DFT results

| formula | space group | method | remark | highest zone-center phonon [cm-1] |
|---|---|---|---|---|
| NbWC | P3m1, #156 | PET-MAD-S 1.6 (machine-learned potential) | without LO-TO splitting | 623 |